DFT results

- Zr in place of one Si atom 2.5 Å below the Si-terminated tetragonal MoSi2(112) surface: BEEF-vdW on rescaled rev-vdW-DF2 geometries (remark: the same calculation in rev-vdW-DF2 missed its lab check on pure metals) reaction energy ΔE for host + Zr(s) → Zr-substituted host + Si(s) 1.10 eV, segregation energy relative to the equivalent site 4.4 Å below the surface (negative if this site is favored) -0.24 eV